formula	symmetry	system	functional	remark	result
Mn2Fe2Pd3	Imm2	-	PBEsol	doubtful	d_max from Mn to its first coordination shell 2.976 angstrom
TiMnTe4	#12	+0.8% (100) biaxial strain	r2SCAN+rVV10	-	d_max from Mn to its first coordination shell 2.753 angstrom; strain perpendicular to the (100) plane -1.024 %
MnPtCo3Ni3	#38	-	PBEsol	-	d_max from Mn to its first coordination shell 2.580 angstrom
TiMnO4	#14	+2% (001) biaxial strain	r2SCAN	-	d_max from Mn to its first coordination shell 1.945 angstrom; strain perpendicular to the (001) plane -1.381 %
TaMnNi5Rh	#47	-	r2SCAN	-	d_max from Mn to its first coordination shell 2.583 angstrom
CrMn2I6	#12	+0.5% (001) biaxial strain	r2SCAN+rVV10	-	d_max from Mn to its first coordination shell 2.938 angstrom; strain perpendicular to the (001) plane -0.330 %
MnFeSn	Pnma	-1.2% biaxial strain in the (001) plane	PBEsol	-	d_max from Mn to its first coordination shell 2.734 angstrom; strain perpendicular to the (001) plane 0.777 %
Nb4Mn3Fe	#47	+1.6% (010) biaxial strain	PBEsol	-	d_max from Mn to its first coordination shell 2.671 angstrom; strain perpendicular to the (010) plane -1.702 %
manganese tetraboride	#71	+0.5% (001) biaxial strain	PBEsol	-	d_max from Mn to its first coordination shell 2.185 angstrom; strain perpendicular to the (001) plane -0.079 %
MnRu3	Pmmn	-2.4% biaxial strain in the (001) plane	r2SCAN	-	d_max from Mn to its first coordination shell 2.726 angstrom; strain perpendicular to the (001) plane 1.786 %
MnS6F2	#12	-1.2% (010) biaxial strain	r2SCAN+rVV10	-	d_max from Mn to its first coordination shell 2.146 angstrom; strain perpendicular to the (010) plane 1.002 %
Sc2Mn2Ga2C	#12	5 GPa	PBEsol	-	d_max from Mn to its first coordination shell 1.813 angstrom; volume change -3.342 %
MnFe14Co	#65	[100] axis strained uniaxially by +0.5%	PBEsol	-	d_max from Mn to its first coordination shell 2.416 angstrom; average transverse strain -0.169 %
MnFeGe	#59	-	r2SCAN	-	d_max from Mn to its first coordination shell 3.154 angstrom
Mn4P3	C2/m	at 6 GPa	r2SCAN	-	d_max from Mn to its first coordination shell 2.549 angstrom; volume change -8.103 %
C5Cl3MnO5Sn	P21/c	-2% biaxial strain in the (001) plane	r2SCAN+rVV10	-	d_max from Mn to its first coordination shell 1.855 angstrom